the (1 1 0) PdCoMn<sub>2</sub> surface (P4/mmm) (t<sub>film</sub> = 6.2 Å) was studied in PET-OMat-S (machine-learned potential), where its surface energy per unit area equals 1.8 J/m².
the (0 1 0) Al<sub>2</sub>Ga<sub>3</sub>P<sub>4</sub>As surface (Cm) (t<sub>film</sub> = 7.8 Å) was studied in r²SCAN (remark: doubtful: it includes the strain energy of another functional's geometry), where its surface energy per unit area equals 0.9 J/m².